Calculated properties

Compound  Space group  Case  Functional  Result  experiment
rammelsbergite (nickel diarsenide)  Pnnm  -  DFT-PBE  density 6.92 g/cc; decomposition energy (negative if stable) -36 meV atom⁻¹; cohesive energy 3.82 eV/atom; electronic density of states at the Fermi level N(EF) 0.46 per eV per atom  density 7.091 g/cm³ (rammelsbergite, X-ray density)
CuK₂XeO₆  C2/m  -  DFT-r2SCAN  net spin moment 0.0 μB per atom  -
Ti₄NH₃  R-3m  -  PBEsol+DMFT at 600 K with a fixed double counting  minimum of the magnetic-ion character at the VBM and at the CBM (DMFT, 0 if gapless or if the gap is set by a wide band) 0.0 %  -
Cs4CaCr3I12  Im-3  transition: Curie  r²SCAN fit to orders, mean field  MFA Curie temperature from a fit to different magnetic orderings 544 K  -
lead hexafluorozirconate  Cmme  -  PBE0  cell volume per atom 14 Å^3/atom  -
Yb₅Tm₂O₈  R-3m  -  DFT-r2SCAN  E_f -3.4 eV/atom  -
ZrSeS₂  Pnma  -  DFT-r2SCAN  net spin moment 0.0 μB per atom  -
GaFe₄ZnO₈  R3m  -  r²SCAN+U  maximum on-site magnetic moment 3.97 μB; saturation magnetic polarisation Js 0.00 T  -
Mn2SeO6  P312  -  r²SCAN+U  cell volume per atom 10 Å^3/atom  -
RhLi₃Ge  R3m  -  r²SCAN+rVV10  calculated Eg 0.0 eV  -
CsCuCl3  C2/c  bands: r2scan  constrained RPA (on r²SCAN's bands without spin)  U_cRPA (frontier d bands) 2.6 eV; U/W for the frontier d manifold in the constrained random-phase approximation 6.08; interionic electron-transfer cost normalised to the hopping-induced spread of the orbitals 6.14  -
PtNi₂Co₃  C2/m  -  DFT-r2SCAN  net spin moment 1.2 μB per atom  -
triclinic cerium ultraphosphate  -  -  DFT-r2SCAN  E_f -2.5 eV/atom  -
AgSrSF  P4/nmm  -  r²SCAN+rVV10  E_f -2.3 eV/atom  -
OsPS  P2₁/c  -  DFT-PBE  E_f -0.5 eV/atom  -
ZnFe₇  Im-3m  -  DFT-r2SCAN  net spin moment 2.2 μB per atom  -
BiO2  C2/c  -  DFT-r2SCAN  density 9.34 g/cc; decomposition energy (negative if stable) -1 meV atom⁻¹; cohesive energy 3.75 eV/atom  -
TiAuSn  F-43m  -  DFT-r2SCAN  cell volume per atom 21 Å^3/atom  -
V₄O₈H  Pm  -  DFT-HSE06  calculated Eg 0.8 eV  -
Ti₂SrO₂F₄  I4/mmm  -  DFT-r2SCAN  density 4.29 g/cc; decomposition energy (negative if stable) -10 meV atom⁻¹; cohesive energy 5.95 eV/atom; electronic density of states at the Fermi level N(EF) 0.26 per eV per atom  -
BiLiRb₂F₆  Fm-3m  -  DFT-r2SCAN  compression modulus 42 GPa  -
RbAuO  Cmcm  -  DFT-PBE  density 6.64 g/cc; decomposition energy (negative if stable) 61 meV atom⁻¹; cohesive energy 3.10 eV/atom  -
Be₆Ni₆Ca  I4/mmm  -  DFT-r2SCAN  calculated Eg 0.0 eV  -
CuAcS₂  P2₁/c  -  DFT-r2SCAN  E_f -1.7 eV/atom  -